Simulation summary

[DFT-LDA] zinc blende Al0.75Sc0.25N with Be on 2.08% of the cation sites and O on 2.08% of the anion sites, stress-free, one quasi-random Al35Sc12BeN47O cell (remark: the same calculation in HSE06 missed its lab check): calculated band gap (counting any defect levels) = 2.80 eV
[HSE06 on r²SCAN+rVV10 geometries] Zn0.67Mg0.33O:Sc with compensating cation vacancies, layered hexagonal with the layers fixed flat, cation-site fractions 8.33% Sc and 4.17% vacant, zero external stress, random alloy modelled by one Zn26Mg16Sc4O48 SQS (remark: this method missed its lab check): calculated band gap (counting any defect levels) = 3.48 eV
[HSE06 on r²SCAN+rVV10 geometries] rutile TiO2 with 1 Sr for Ti and 1 O vacancy in 12 formula units, lowest arrangement found, stress-free, space group P1 (remark: not checked against measurements; the rutile cell is probably only metastable; the rutile cell is partly reconstructed; the rutile cell can't hold a distortion that may lower it): calculated band gap = 3.85 eV
[HSE06 on r²SCAN+rVV10 geometries] yttrium-doped tetragonal HfO2 (space group P42/nmc) with Y on 6.25% of its cation sites and compensating vacancies on 1.56% of its O sites, epitaxially strained to the (111) plane of the polar phase at -3% biaxial strain, in its own lowest-energy orientation, single Hf30Y2O63 SQS (remark: not checked against measurements; the tetragonal cell is distorted, and is tetragonal only on average): calculated band gap (counting any defect levels) = 5.45 eV
[DFT-LDA] ZrO2:Ge,Ce (3.12 and 3.12 cat%, respectively) in the monoclinic P21/c phase, zero external stress, random alloy modelled by one Zr30GeCeO64 SQS (remark: not checked against measurements): calculated band gap (counting any defect levels) = 2.29 eV
[HSE06 on r²SCAN+rVV10 geometries] HfO2, tetragonal, S.G. P42/nmc, cation sites 6.25% Ba and 6.25% W, zero external stress, random alloy modelled by one Hf28Ba2W2O64 SQS (remark: not checked against measurements; the tetragonal cell is distorted, and is tetragonal only on average): calculated band gap (counting any defect levels) = 4.24 eV
[HSE06 on r²SCAN+rVV10 geometries] non-polar orthorhombic (Pbcn) Hf0.5Zr0.5O2 with N on 1.56% of the anion sites and F on 1.56% of the anion sites, zero external stress, random alloy modelled by one Hf16Zr16O62NF SQS (remark: not checked against measurements): calculated band gap (counting any defect levels) = 5.41 eV
[HSE06 on r²SCAN+rVV10 geometries] Hf0.5Zr0.5O2:Zn (3.12 cat%) in the monoclinic P21/c phase with compensating V_O on 1.56% of sites, epitaxially strained to the (111) plane of the polar phase at +2% biaxial strain, in its own lowest-energy orientation, single Zr16Hf15ZnO63 SQS (remark: not checked against measurements): calculated band gap (counting any defect levels) = 5.13 eV
[HSE06 on r²SCAN+rVV10 geometries] Eu:HfO2 in the antipolar Pbca phase, 6.25 cation% Eu, with compensating V_O on 1.56% of O sites, zero external stress, random alloy modelled by one Hf30Eu2O63 SQS (remark: not checked against measurements; 4f levels left out): calculated band gap (counting any defect levels) = 5.59 eV
[DFT (PBEsol)] perovskite-type BaZrO3 with 2 In on the Zr sublattice and 1 vacancy on the O sublattice per 8 formula units, lowest-energy configuration found, zero stress, space group Pmm2 (remark: not checked against measurements): calculated band gap = 2.27 eV
[r²SCAN+rVV10] tetragonal (P42/nmc) HfO2 with Ca on 6.25% of the cation sites and W on 6.25% of the cation sites, stress-free, one quasi-random Hf28Ca2W2O64 cell (remark: not checked against measurements; the tetragonal cell is distorted, and is tetragonal only on average): calculated band gap (counting any defect levels) = 3.21 eV
[r2SCAN meta-GGA] polar o-phase HfO2 (Pca21, No. 29) with S at an anion-site fraction of 6.25%, no applied stress or strain, modeled with a Hf32O60S4 cell (remark: not checked against measurements): calculated band gap (counting any defect levels) = 3.19 eV
[HSE06 on r²SCAN+rVV10 geometries] polar orthorhombic (Pca21) Hf0.5Zr0.5O2 with La on 3.12% of the cation sites, Gd on 3.12% of the cation sites and compensating vacancies on 1.56% of the O sites, stress-free, one quasi-random Hf15Zr15LaGdO63 cell, uniform polarization reversal with the polar and spacer layers swapping roles (remark: 4f levels left out): calculated band gap (at the transition state) = 5.23 eV
[HSE06 hybrid DFT] cation-substituted wurtzite AlN with 25 Mg and 25 Hf atoms per 100 cation sites and the dopants filling whole columns normal to the basal plane, no applied stress or strain, modeled with an Al24Mg12Hf12N48 cell (remark: this method missed its lab check): calculated band gap (counting any defect levels) = 3.92 eV
[HSE06 on r²SCAN+rVV10 geometries] ZnO:Hf with compensating cation vacancies, layered hexagonal with the layers fixed flat, cation-site fractions 4.17% Hf and 4.17% vacant, zero external stress, random alloy modelled by one Zn44Hf2O48 SQS (remark: this method missed its lab check): calculated band gap (counting any defect levels) = 2.58 eV
[HSE06 on r²SCAN+rVV10 geometries] vacancy-compensated Ca-doped Pca2₁ HfO2, Ca on 6.25% of cation sites and vacancies on 3.12% of O sites, film orientation (111), biaxial strain +2%, one Hf30Ca2O62 SQS, switching path: uniform, via tetragonal (remark: the tetragonal structure is distorted): calculated band gap (at the transition state) = 5.33 eV
[r²SCAN+rVV10] layered hexagonal (held flat) GaN with Mg on 25% of the cation sites and Ge on 25% of the cation sites, stress-free, one quasi-random Ga24Mg12Ge12N48 cell (remark: the same calculation in HSE06 missed its lab check): calculated band gap (counting any defect levels) = 1.14 eV
[HSE06 on r²SCAN+rVV10 geometries] polar orthorhombic (Pca21) Hf0.5Zr0.5O2 with Sr on 3.12% of the cation sites and compensating vacancies on 1.56% of the O sites, (001) film at -3% biaxial strain, one quasi-random Zr16Hf15SrO63 cell, lowest unconstrained path found for polarization reversal in 32 formula units: calculated band gap (at the transition state) = 5.37 eV
[HSE06 on r²SCAN+rVV10 geometries] Mg and Mo co-doped wurtzite AlN (6.25% and 2.08% of cation sites, respectively), zero external stress, single Al44Mg3MoN48 SQS cell, concerted ferroelectric switching via layered hexagonal geometry: calculated band gap (at the transition state) = 1.43 eV
[HSE06 hybrid DFT] monoclinic (P21/c) ZrO2 with Ge on 6.25% of the cation sites and Ti on 6.25% of the cation sites, stress-free, one quasi-random Zr28Ge2Ti2O64 cell (remark: not checked against measurements): calculated band gap (counting any defect levels) = 4.74 eV
[HSE06 on r²SCAN+rVV10 geometries] Al0.75Sc0.25N:Hf with compensating cation vacancies, layered hexagonal with the layers fixed flat, cation-site fractions 6.25% Hf and 2.08% vacant, wz (0001) in-plane lattice, ε∥ = +1%, 1 SQS, Al32Sc12Hf3N48 (remark: this method missed its lab check): calculated band gap (counting any defect levels) = 2.74 eV
[HSE06 on r²SCAN+rVV10 geometries] antipolar orthorhombic (Pbca) HfO2 with La on 6.25% of the cation sites and Ta on 6.25% of the cation sites, clamped to the polar phase's (001) plane at 0% biaxial strain, in its own lowest orientation, one quasi-random Hf28La2Ta2O64 cell (remark: not checked against measurements): calculated band gap (counting any defect levels) = 5.24 eV
[DFT-LDA] polar orthorhombic (Pca21) Hf0.5Zr0.5O2 with Al on 6.25% of the cation sites and P on 6.25% of the cation sites, stress-free, one quasi-random Hf14Zr14Al2P2O64 cell (remark: not checked against measurements): calculated band gap (counting any defect levels) = 3.79 eV
[HSE06 on r²SCAN+rVV10 geometries] cation-codoped polar orthorhombic ZrO2 containing Ba (3.12% of cation sites) and Nb (6.25% of cation sites), no applied stress, one quasirandom Zr29Nb2BaO64 supercell, single-domain homogeneous reversal by way of the T phase (P4_2/nmc): calculated band gap (at the transition state) = 4.68 eV
[HSE06 on r²SCAN+rVV10 geometries] bilayer of WSiGeN4 (N-Ge-N-W-N-Si-N from the bottom) on WSi2N4 in AbBcBbA BcCaCcB stacking, stacking sequence read from the bottom up, capital letters denote anions, lattice-matched by strain (remark: not checked against measurements): calculated band gap = 1.79 eV
[HSE06 on r²SCAN+rVV10 geometries] AlN in the flat-layer P6_3/mmc-type hexagonal structure (planarity imposed), with Zn on 16.7% and Zr on 16.7% of cation sites, wz (0001) in-plane lattice, ε∥ = -3%, 1 SQS, Al32Zn8Zr8N48 (remark: this method missed its lab check): calculated band gap (counting any defect levels) = 2.82 eV
[HSE06 on r²SCAN+rVV10 geometries] SrTiO3 in the perovskite structure with 2 Ca and 2 Zr substituting for Sr and Ti, respectively, per 8 f.u., single SQS, zero stress, space group P1 (remark: not checked against measurements): calculated band gap = 3.99 eV
[r²SCAN+rVV10] perovskite LaLuO3, (111) film at -2% biaxial strain, space group P21/c (remark: not checked against measurements; 4f levels left out): calculated band gap = 5.11 eV
[HSE06 on r²SCAN+rVV10 geometries] ZrO2:La,V (3.12 and 3.12 cat%, respectively) in the monoclinic P21/c phase, zero external stress, random alloy modelled by one Zr30LaVO64 SQS (remark: not checked against measurements): calculated band gap (counting any defect levels) = 3.22 eV
[HSE06 on r²SCAN+rVV10 geometries] polar orthorhombic (Pca21) HfO2 with Gd on 12.5% of the cation sites and compensating vacancies on 3.12% of the O sites, (001) film at -2% biaxial strain, one quasi-random Hf28Gd4O62 cell (remark: not checked against measurements; 4f levels left out): calculated band gap (counting any defect levels) = 5.47 eV
[r²SCAN+rVV10] Ga:Hf0.75Zr0.25O2 in the antipolar Pbca phase, 6.25 cation% Ga, with compensating V_O on 1.56% of O sites, zero external stress, random alloy modelled by one Hf23Zr7Ga2O63 SQS (remark: not checked against measurements): calculated band gap (counting any defect levels) = 4.10 eV
[HSE06 on r²SCAN+rVV10 geometries] AlN in the flat-layer P6_3/mmc-type hexagonal structure (planarity imposed), with Zn on 16.7% and Ti on 16.7% of cation sites, wz (0001) in-plane lattice, ε∥ = +1%, 1 SQS, Al32Zn8Ti8N48 (remark: this method missed its lab check): calculated band gap (counting any defect levels) = 1.39 eV